Computed values

| Crystal | Symmetry | Method | Result |
|---|---|---|---|
| Al3 As4 Ga2 Sb1 | I4̄m2 | DFT (PBEsol) | hole mass (harmonic mean over directions) 0.154 m_e |
| Mg1 Se2 Zn1 | R3m | DFT (PBE) | elastic constant C13 34.21 GPa; elastic constant C33 86.61 GPa; elastic constant C44 13.44 GPa |